CdCu2 (I4/mmm) | DFT-PBE | density of electronic states g(E) within roughly 0.2 eV on either side of the Fermi level: 0.309 states/eV per atom | avg. Fermi velocity v_F: 11.07 10⁵ m/s
Zr2V (No. 187) | DFT-PBE (remark: doubtful) | avg. Fermi velocity v_F: 2.526 10⁵ m/s
Sn3Ge3N8 (No. 5), under uniaxial strain of +1% in the [100] direction, other dimensions fixed | GLLB-SC | theoretical smallest direct gap: 1.704 eV
GaAlO3 (R32), -1.2% biaxial strain in the (11-20) plane | DFT-PBEsol | strain energy per atom: 3.916 meV atom⁻¹ | average of the two in-plane principal stresses (tension taken as positive): -5.446 GPa